Mn4GeC2As (P-6m2, hexagonal) by MACE-MPA-0 (machine-learned potential) => shear modulus (Hill average) 45.59 GPa, Young's modulus (Hill average) 113.2 GPa, elastic constant C11 149.6 GPa, elastic constant C12 38.51 GPa, elastic constant C13 28.01 GPa, elastic constant C33 167.8 GPa
Nb4Mo3Ir2 (P-3m1, trigonal) by PET-OMat-S (machine-learned potential) => shear modulus (Hill average) 78.81 GPa, Young's modulus (Hill average) 212.1 GPa, elastic constant C11 333.6 GPa, elastic constant C12 180.2 GPa, elastic constant C13 176.0 GPa, elastic constant C33 331.2 GPa
Rb2KCrI6 (P-3m1, trigonal) by SevenNet-l3i5 (machine-learned potential) => shear modulus (Hill average) 2.54 GPa, Young's modulus (Hill average) 6.57 GPa, elastic constant C11 11.51 GPa, elastic constant C12 3.90 GPa, elastic constant C13 1.43 GPa, elastic constant C33 11.10 GPa
In4B2P3As3 (P3m1, trigonal) by r²SCAN => shear modulus (Hill average) 28.73 GPa, Young's modulus (Hill average) 76.04 GPa, elastic constant C11 95.72 GPa, elastic constant C12 58.33 GPa, elastic constant C13 43.01 GPa, elastic constant C33 179.8 GPa
MnOs6Al5 (Cmmm) by MACE-MPA-0 (machine-learned potential) => shear modulus (Hill average) 141.8 GPa, Young's modulus (Hill average) 362.8 GPa, Poisson's ratio (Hill average) 0.280, longitudinal speed of sound in a polycrystal 5.841 km/s, transverse speed of sound in a polycrystal 3.231 km/s, elastic Debye temperature 449.4 K
Cu2SnTe3 (Cm), Cm order by PET-OMat-S (machine-learned potential) => shear modulus (Hill average) 12.48 GPa, Young's modulus (Hill average) 34.24 GPa, highest zone-centre vibration of the computed cell 180.3 cm⁻¹, energy relative to the Imm2 order 33.99 meV/atom, Poisson's ratio (Hill average) 0.372, longitudinal speed of sound in a polycrystal 3.221 km/s
Ca3SeO6 (R-3, rhombohedral) by SevenNet-l3i5 (machine-learned potential) => shear modulus (Hill average) 48.29 GPa, Young's modulus (Hill average) 125.8 GPa, elastic constant C11 198.4 GPa, elastic constant C12 76.47 GPa, elastic constant C13 53.26 GPa, elastic constant C33 193.6 GPa
Ti6Co4Si3Ge3 (Amm2) by SevenNet-0 (machine-learned potential) => shear modulus (Hill average) 41.07 GPa, Young's modulus (Hill average) 113.2 GPa, Poisson's ratio (Hill average) 0.378, longitudinal speed of sound in a polycrystal 5.872 km/s, transverse speed of sound in a polycrystal 2.600 km/s, elastic Debye temperature 361.7 K